| compound | space group | method | 400–700 nm absorption cross section per volume of a sphere in water in the small-particle limit [μm²/μm³] | 700–1350 nm absorption cross section per volume of a sphere in water in the small-particle limit [μm²/μm³] |
|---|---|---|---|---|
| Ba4AgAuO | Cmcm, no. 63 | r2SCAN | 39 | 12 |
| In3(BF4)2 | R-3m, no. 166 | r2SCAN | 20 | 7.9 |
| AuSn2Se | R-3m, no. 166 | r2SCAN+rVV10 | 11 | 3.3 |
| K6InSn2 | R-3m, no. 166 | r2SCAN | 20 | 5.2 |
| AuSn4As2 | P-1 | r2SCAN+rVV10 | 12 | 3.3 |
| Sc4PdZn2In | R-3m, no. 166 | r2SCAN | 18 | 8.6 |
| Li2BaSi | Pmmn, no. 59 | r2SCAN | 14 | 2.8 |
| CaCo2Ga9 | P6/mmm | r2SCAN | 8.8 | 2.7 |
| RbBi2F8 | C2/m, no. 12 | r2SCAN | 2.8 | 7.2 |
| V3Cr2B6 | Cmmm, no. 65 | r2SCAN | 14 | 5.3 |
| Sr2PdSn8 | P4/mmm, no. 123 | r2SCAN | 12 | 2.1 |
| TiPtCu2 | P21/m, no. 11 | r2SCAN | 12 | 4.4 |
| SrNi2Sb2 | P4/nmm, no. 129 | r2SCAN | 23 | 9.2 |
| Ni7Ge2Si | I4/mmm | r2SCAN | 21 | 3.9 |
| La3RuAl3Sn2 | P-62m | r2SCAN | 10 | 4.5 |
| Y2Au7Al12 | P-3, no. 147 | r2SCAN | 13 | 4.4 |
| La2MnZnN | P4/mmm, no. 123 | r2SCAN | 24 | 6.2 |
| BaTaTeO6 | P-31c, no. 163 | r2SCAN | 6.9 | 0.88 |
| Nb2NiS5 | Cmcm | r2SCAN+rVV10 | 14 | 3.5 |
| Sc2Rh2Ga3 | C2/m, no. 12 | r2SCAN | 16 | 5.7 |
| La4Cu3Bi8 | P-4m2, no. 115 | r2SCAN+rVV10 | 14 | 7.5 |
| Ti5CN4 | R-3m | r2SCAN | 32 | 4.0 |
| ScTi2 | Cmcm, no. 63 | r2SCAN | 13 | 4.1 |
| Ca3Ru4Ge4 | I-43m, no. 217 | r2SCAN | 19 | 7.1 |
| BaAu4Zn6 | P-6m2, no. 187 | r2SCAN | 18 | 2.7 |
| YPdAsO | P4/nmm, no. 129 | r2SCAN | 8.5 | 19 |
| Cu4Au2Al | Cmmm, no. 65 | r2SCAN | 21 | 2.5 |
| Pd3In2Ga2 | Immm | r2SCAN | 21 | 5.5 |
| Pd8Ga2B | C2/m, no. 12 | r2SCAN | 20 | 5.4 |
| ScCd7 | Cmcm | r2SCAN | 11 | 3.6 |
| ZnGe2P | Pmm2, no. 25 | r2SCAN | 8.8 | 8.4 |
| SrPt4B4 | I4/m | r2SCAN | 15 | 5.2 |